Simulation summary

Task: estimate the DFT (LDA) result for the (010) face of monoclinic CrAlB3 (chromium aluminum boride) (Cm, #8) (8.8 Å film) (remark: doubtful: it includes the strain energy of another functional's geometry).
Answer: surface energy per unit area 2.9 J m-2

Q: What does DFT-r2SCAN give for the (111) face of L12 PtNi3 (Pm-3m, #221) (6.3 Å film) (remark: doubtful: it includes the strain energy of another functional's geometry)?
A: The surface energy per unit area is 1.8 J m-2.